First-principles data

We ran DFT-r2SCAN on LuRu2P2 (I4/mmm) and found that its ρ(300 K) is 19.2 μΩ-cm.

When half-Heusler MgNiBi is calculated with DFT-PBEsol, the ρ(300 K) is 9.8 μΩ-cm.